DFT results

U2AuSb4 [P-4m2]; r2SCAN+rVV10; E_form -0.52 eV per atom
tetragonal InCu2BaS4 [I-42m]; r2SCAN; magnetization 0.036 T; DOS spin polarization at EF 11 %
C6H11BrO2 [P21/c]; r2SCAN+rVV10; E_form -0.37 eV per atom
triclinic C11H12Cl2 [P-1]; r2SCAN+rVV10; volume 10.1 Å^3/atom